Q: What does r2SCAN give for Mg₃Pd₂AuGa₃ in P6̄2m?
A: The unit-cell parameter a is 7.377 angstrom and the cell parameter along the c axis is 3.201 angstrom.

Q: What does r2SCAN give for a Bi substitutional on In (next to 2 Sb and 4 Se) in In₂SbSe in P4/mmm (1 in 16)?
A: The unit-cell parameter a is 4.243 angstrom, the cell parameter along the c axis is 5.966 angstrom, the average distance from the dopant site to its 6 nearest neighbors is 3.012 angstrom and the relative change in volume per atom is 1.250 %.

Task: estimate the r2SCAN result for GaAl₅P₆ in P4̄m2.
Answer: unit-cell parameter a 3.872 angstrom and cell parameter along the c axis 16.42 angstrom

Task: estimate the r2SCAN result for an O substitutional on N (next to 1 Hf, 1 Ti and 4 Zr) in HfZr₃TiN₅ in I4mm (4% O).
Answer: unit-cell parameter a 3.195 angstrom, cell parameter along the c axis 22.61 angstrom, average distance from the dopant site to its 6 nearest neighbors 2.335 angstrom and relative change in volume per atom 0.065 %